ZnAl4As4S (R3m, #160) by MACE-MPA-0 (machine-learned potential) → ΔHf -0.55 eV/atom
Zr3TiO8 (P-43m, #215), (001) biaxial strain, ε∥ = +2.4%, ε⊥ = 0 by HSE06+BSE → binding energy of the first direct exciton 0.583 eV, energy of the lowest optically active exciton 4.497 eV, BSE refractive index at 589 nm 2.363
Ti2Ag (Cmcm) by PBEsol → DOS within ~0.4 eV of EF 1.349 states/eV per atom, spin polarization ratio near the Fermi energy 2.18 %, highest spin moment of any atom 0.290 Bohr magnetons, energy relative to the ordered I4/mmm structure 136.8 meV/atom
hcp Ru (P63/mmc), -1.6% biaxial strain in the (0001) plane by PBEsol → minimum optical phonon frequency ω_min at the Γ point (imaginary modes negative) 201.6 1/cm
CI3F3Si (C2/m, #12) by DD-RSH-CAM → computed direct gap Eg,dir 6.010 eV
Ti2NbSb (Ama2, #40), (001) in-plane biaxial strain of -0.75% by PBEsol → DOS within ~0.2 eV of EF 1.349 states/eV per atom, strain energy Es 0.946 meV/atom, ⟨σ∥⟩ (tension positive) -1.207 GPa
Be2Zn2STe3 (Pmm2) by r2SCAN → conduction-band effective mass 0.33 m_e
Hf6AlGaN (F-43m, #216) by PET-OMat-S (machine-learned potential) (remark: without LO-TO splitting) → maximum zone-center phonon frequency (no LO-TO splitting) 509 1/cm